When A15 Ti3Ir (+1.2% biaxial strain in the (001) plane) is calculated with r²SCAN (remark: without LO-TO splitting), the top zone-centre optical mode is 334 1/cm. When La4Pt3O8 (I4/mmm) is calculated with MACE-MPA-0 (machine-learned potential), the bulk modulus B is 123 GPa. When SnGe2Si5 (I-42m) is calculated with GGA-PBEsol, the V/N is 22.2 Å3/atom. When InAlO3 (Cmc2_1) is calculated with SevenNet-l3i5+D3(BJ) (machine-learned potential), the ΔHf is -2.25 eV per atom. When La3SnO (Pm-3m) is calculated with HSE, the V/N is 25.7 Å3/atom. When Sr4O2IBr3 (Cm) is calculated with DFT-LDA (remark: doubtful), the directional harmonic mean hole mass ⟨1/mh*⟩⁻¹ is 1.236 m0. When BaPtSn2Si (I4mm) is calculated with PBEsol+U+SOC, the density of states within about 0.2 eV of the Fermi energy is 0.290 states/eV per atom. We ran DFT-LDA on Sn2O3 (R-3) (+2.4% biaxial strain in the (0001) plane) (remark: doubtful: it relaxed to a cell whose proportions differ from the given one's by over 8%) and found that its E(ε) − E(0) is 9.591 meV/atom and its ⟨σ∥⟩ (tension positive) is 3.942 GPa. We ran N12 on Ta3Si (I4/mmm) (remark: doubtful) and found that its average band velocity magnitude at EF is 3.034 10⁵ m/s. We ran HSE on KIF6 (R-3) and found that its calculated bandgap is 4.91 eV. When RbCu3Se2 (P-3m1) is calculated with GGA-PBEsol, the softest optical mode frequency at q = 0 (negative if unstable) is 65.52 1/cm, the ε∞ (isotropic average) is 6.016, the average κL at room temperature is 1.037 W/(m·K), the phonon thermal conductivity perpendicular to the c-axis at room temperature is 1.181 W/(m·K), the κL,c(300 K) is 0.750 W/(m·K) and the isotopically pure lattice thermal conductivity κ_pure at room temperature, averaged over x, y and z is 1.040 W/(m·K). When L12 Pt3Ag (Pm-3m) (-1.6% uniaxial strain along [001]) is calculated with DFT-LDA, the softest optical mode frequency at q = 0 (negative if unstable) is 124.2 1/cm.